TiSiO4 (Cmmm), +1.6% biaxial strain in the (010) plane | PET-OMat-S (machine-learned potential) | softest optical mode frequency at q = 0 (negative if unstable): -108.3 cm-1